First-principles data

SrCu2Ga (R-3m), Cd-on-Ga substitution, 25% Cd-doped by vdW-DF-cx -> electronic DOS in a window of about ±0.4 eV centered on the Fermi energy 0.475 states/eV per atom
Hf3NbC4 (R-3m) by DFT-PBE -> electronic DOS in a window of about ±0.4 eV centered on the Fermi energy 0.232 states/eV per atom
delta′-niobium(III) nitride (P63/mmc) by WC -> electronic DOS in a window of about ±0.4 eV centered on the Fermi energy 0.210 states/eV per atom
NbMoSe2S2 (P-6m2), Bi substituting for S, 25% Bi by PBE+D3(BJ) -> electronic DOS in a window of about ±0.4 eV centered on the Fermi energy 0.518 states/eV per atom
fluorite-type lutetium dihydride (Fm-3m), C-on-H substitution, on 1 of 16 sublattice sites by PW91 -> electronic DOS in a window of about ±0.4 eV centered on the Fermi energy 0.154 states/eV per atom
Nb3MoCrN5 (P3m1), S-on-N substitution (site 3 of 5), 20% S-doped by DFT-r2SCAN -> electronic DOS in a window of about ±0.4 eV centered on the Fermi energy 0.581 states/eV per atom
CrTaO4 (Cmmm) by DFT-PBEsol -> electronic DOS in a window of about ±0.4 eV centered on the Fermi energy 0.137 states/eV per atom, spin polarisation near the Fermi level 83.05 %, largest on-site spin moment 2.743 μB
WTaTe4 (P-6m2) by rev-vdW-DF2 -> electronic DOS in a window of about ±0.4 eV centered on the Fermi energy 0.450 states/eV per atom
Cu6GaSn (P-6m2) by DFT-PBEsol -> electronic DOS in a window of about ±0.4 eV centered on the Fermi energy 0.306 states/eV per atom
MgCu4Sn (F-43m), Bi-on-Sn substitution, on 1 of 4 sublattice sites by LAK -> electronic DOS in a window of about ±0.4 eV centered on the Fermi energy 0.169 states/eV per atom
TiNiSi4 (P4/mmm) by r²SCAN+rVV10 -> electronic DOS in a window of about ±0.4 eV centered on the Fermi energy 0.303 states/eV per atom
Li2Ag2Sn2SbAs3 (Fmm2) by DFT-PBE -> electronic DOS in a window of about ±0.4 eV centered on the Fermi energy 0.194 states/eV per atom, ΔE_mix vs. P-4m2 LiAgSnSb2 and P-4m2 LiAgSnAs2 4.893 meV per atom
Sn2GeSi5 (R3m), Bi substituting for Si (next to 4 Si), 1 in 20 by DFT-PBEsol -> electronic DOS in a window of about ±0.4 eV centered on the Fermi energy 0.144 states/eV per atom
Ti2NbAl9 (C2/m), Mn-on-Ti substitution, on 1 of 6 sublattice sites by DFT-r2SCAN -> electronic DOS in a window of about ±0.4 eV centered on the Fermi energy 0.326 states/eV per atom, spin polarisation near the Fermi level 0.53 %, total magnetic moment per cell 2.648 μB, largest on-site spin moment 3.085 μB
Ti3Fe5 (Im-3m), Co-on-Ti substitution, 16.7% Co-doped by DFT-PBE (remark: doubtful) -> electronic DOS in a window of about ±0.4 eV centered on the Fermi energy 0.706 states/eV per atom, spin polarisation near the Fermi level -11.15 %, total magnetic moment per cell 14.84 μB, largest on-site spin moment 2.368 μB
InAl2N2As (I-4m2), Fe-on-In substitution, on 1 of 5 sublattice sites by DFT-PBE -> electronic DOS in a window of about ±0.4 eV centered on the Fermi energy 0.260 states/eV per atom, spin polarisation near the Fermi level -32.06 %, total magnetic moment per cell 3.795 μB, largest on-site spin moment 3.274 μB
hcp elemental magnesium, neutral interstitial Mg, calculated in a cell of 36 atoms by DFT-PBEsol -> electronic DOS in a window of about ±0.4 eV centered on the Fermi energy 0.385 states/eV per atom
Sn4As3 (R-3m), Ga substituting for Sn (3-fold site), 1 in 16 by PW91 (remark: doubtful: the average over energy may be far from the value at the Fermi level itself, and can even change the other way) -> electronic DOS in a window of about ±0.4 eV centered on the Fermi energy 0.368 states/eV per atom
hcp iridium by DFT-r2SCAN -> electronic DOS in a window of about ±0.4 eV centered on the Fermi energy 1.111 states/eV per atom
NbWAl6 (P4/mmm), Zn-on-Al substitution (next to 8 Al and 4 W), 8.33% Zn-doped by LDA+SOC -> electronic DOS in a window of about ±0.4 eV centered on the Fermi energy 0.347 states/eV per atom
MnCuAl4 (I422) by DFT (LDA) -> electronic DOS in a window of about ±0.4 eV centered on the Fermi energy 0.481 states/eV per atom, spin polarisation near the Fermi level 26.12 %, largest on-site spin moment 0.928 μB
Si4C (I-4m2) by rSCAN -> electronic DOS in a window of about ±0.4 eV centered on the Fermi energy 0.073 states/eV per atom
Ti2CN (R-3m), O-on-N substitution, 25% O-doped by vdW-DF2 -> electronic DOS in a window of about ±0.4 eV centered on the Fermi energy 0.358 states/eV per atom
MnB2 (manganese diboride) (P6/mmm), neutral Mn vacancy, calculated in a cell of 24 atoms by DFT-PBEsol -> electronic DOS in a window of about ±0.4 eV centered on the Fermi energy 0.323 states/eV per atom, spin polarisation near the Fermi level 18.97 %, total magnetic moment per cell 3.668 μB, largest on-site spin moment 2.252 μB